First-principles data

formula; space group; method; n(589 nm) with excitonic effects
HfSn2GeO8; Cmm2; HSE06+BSE; 2.048